First-principles data

hybrid DFT (HSE06) predicts that nickel vanadium tantalum oxide (Ni2VTaO6) (space group R3) has a calculated E_g of 3.07 eV.

DFT (r2SCAN) predicts that hafnium aluminum nitride (Hf5Al2N3) (space group R-3m) (under uniaxial strain of +1% in the [11-20] direction) has a lattice parameter c of 50.70 Å, a crystallographic density D_x of 11.03 g/cm3, an average nearest-neighbor distance of 2.376 Å, a distance from hafnium to the closest atom in its first coordination shell of 2.229 Å, a maximum first-shell bond length around hafnium of 2.289 Å and an average Poisson strain of -0.224 %.

DFT-PBEsol gives RuCo5Cu2 (space group P-6m2) a unit cell dimension a of 2.507 Å, a lattice parameter c of 16.33 Å, a crystallographic density D_x of 9.770 g/cm3 and an average nearest-neighbor distance of 2.447 Å.

DFT-PBEsol predicts that Rh3Ag2Cu2 (space group I4mm) has a calculated E_g of 0.00 eV.